Computed values

According to phonons alone in r2SCAN, at 300 K, intermetallic ScIr2In (No. 225) has a mean free path of electrons at 300 K in r2SCAN of 69.4 nm.
At the r2SCAN level, InBO2 (No. 176) shows a volume of 22.0 Å³/atom.
At the HSE06+D3 level, lithium cyanamide (No. 139) shows a net magnetic moment of 0.00 μB/atom.
At the r2SCAN level, Sr2PtTiO6 (I4/m) shows an electronic permittivity of 6.45, a lowest optical vibration of -28 cm⁻¹, a highest vibration at Γ, with the longitudinal shift of 806 cm⁻¹, a largest principal refractive index of 2.54 and a largest principal Born charge of Ti of 8.12 e.
At the r2SCAN+rVV10 level, CsSeCN (P4/nmm) shows a density of 3.42 g/cm³, an energy above competing phases of 160 meV/atom and a cohesive energy of 4.44 eV/atom.
According to r2SCAN+rVV10, GeSbAsO6 (No. 149) has a volume of 11.4 Å³/atom.
According to r2SCAN+rVV10, averaged at 300 K, In3PS2 (No. 156) has a mean hole mass of 0.33 mₑ.
According to r2SCAN+rVV10, TlBH4 (P4/nmm) has a density of 5.36 g/cm³, an energy above competing phases of 3 meV/atom and a cohesive energy of 3.07 eV/atom.